Formula	Case	Functional	Remark	net Ru atom uptake per ALD cycle at 200 °C [atoms/nm²]	net Ru atom uptake per ALD cycle at 300 °C [atoms/nm²]	net Ru atom uptake per ALD cycle at 400 °C [atoms/nm²]
thermal ALD of Ru on Ru(0001) from Ru(cymene)(tmm), then O3, then H2	doses: 10 Pa for 2 s then 100 Pa for 10 s then 100 Pa for 10 s, with 5 s purges, cymene: p-cymene, tmm: trimethylenemethane	a mean-field microkinetic model on r2SCAN+rVV10//rev-vdW-DF2 (worse than guessing on published processes)	this model missed its lab check; the model has no sink for the precursor's carbon, so any that stays limits growth; self-limited growth	0.25	1.3	1.3